First-principles data

orthorhombic Cl1 I4 Rb5 in No. 71 by MGGAC -> hole effective mass (harmonic mean over directions) 1.683 m_0
triclinic Ge3 N16 Si9 in No. 1 by LDA (remark: doubtful) -> hole effective mass (harmonic mean over directions) 1.496 m_0
trigonal Cl6 Mg1 Sb1 Tl1 in No. 149 by mBJ -> hole effective mass (harmonic mean over directions) 1.998 m_0
RbBaSbCl6 in P312 by MS-B86bl (remark: doubtful) -> hole effective mass (harmonic mean over directions) 6.463 m_0
orthorhombic SrYAgSe3 (strontium yttrium silver selenide) in No. 63 by GGA-PBEsol -> hole effective mass (harmonic mean over directions) 0.363 m_0, Hill-averaged shear modulus GH 15.86 GPa, polycrystalline Young's modulus (Hill) 43.07 GPa, Hill-averaged Poisson ratio 0.358, aggregate compressional wave velocity VP 3.495 km/s
Cu2CdGeS2Se2 in Fmm2 by r²SCAN -> hole effective mass (harmonic mean over directions) 0.473 m_0
rhombohedral MnPtBr6 (manganese platinum bromide) in No. 148 by GGA-PBEsol (remark: not the ground state) -> hole effective mass (harmonic mean over directions) 1.151 m_0, Hill-averaged shear modulus GH 17.80 GPa, polycrystalline Young's modulus (Hill) 44.98 GPa, c11 47.78 GPa, c12 12.98 GPa, c13 28.05 GPa
Cs3KH4 in Cmmm by r²SCAN (remark: doubtful) -> hole effective mass (harmonic mean over directions) 0.782 m_0
rhombohedral NaAgF6 (sodium silver fluoride) in No. 148 by r²SCAN (remark: doubtful) -> hole effective mass (harmonic mean over directions) 3.872 m_0
tetragonal Ge2 Nb1 O8 Sc1 in No. 119 by LDA -> hole effective mass (harmonic mean over directions) 2.576 m_0
hexagonal CsZnAs (cesium zinc arsenide) in No. 194 by r²SCAN+D3(BJ) -> hole effective mass (harmonic mean over directions) 0.142 m_0
monoclinic Mg5VO6 (magnesium vanadium oxide) in No. 12 by GGA-PBEsol (remark: doubtful) -> hole effective mass (harmonic mean over directions) 4.814 m_0
CsNbO3 in P4mm by r²SCAN (remark: doubtful) -> hole effective mass (harmonic mean over directions) 1.609 m_0
KCdBiCl6 in P312 by r²SCAN+SOC (remark: doubtful) -> hole effective mass (harmonic mean over directions) 5.605 m_0
rhombohedral Ca2 Cd1 O6 Te1 in No. 146 by r²SCAN-L (remark: doubtful) -> hole effective mass (harmonic mean over directions) 2.829 m_0
rhombohedral LiAuH2 (lithium gold hydride) in No. 166 by mBEEF -> hole effective mass (harmonic mean over directions) 0.128 m_0
tetragonal Mg2 Se1 Te1 in No. 123 by HSE06 (remark: doubtful) -> hole effective mass (harmonic mean over directions) 0.356 m_0
monoclinic Mg1 Pb2 S3 Sn1 Te1 in No. 6 by HSE06 -> hole effective mass (harmonic mean over directions) 0.213 m_0, energy of mixing ΔE_mix (reference states: MgPb2SnTe4 and MgPb2SnS4, both in space group P2/m) 16.21 meV atom⁻¹
LiAg2SbS4 in I-4 by PBEsol+D3(BJ) -> hole effective mass (harmonic mean over directions) 0.590 m_0
monoclinic Be2 Bi1 P3 Sn2 in No. 5 by r²SCAN -> hole effective mass (harmonic mean over directions) 0.152 m_0
BaSr3Cl4I4 in I4mm by LDA (remark: doubtful) -> hole effective mass (harmonic mean over directions) 0.580 m_0
triclinic Al1 Se1 Te3 Tl1 Zn1 in No. 1 by r²SCAN -> hole effective mass (harmonic mean over directions) 0.232 m_0
triclinic As1 Au2 In1 Te4 in No. 1 by HLE17 (remark: doubtful) -> hole effective mass (harmonic mean over directions) 0.458 m_0
MgHg3S4 in P-4m2 by GLLB-SC -> hole effective mass (harmonic mean over directions) 0.275 m_0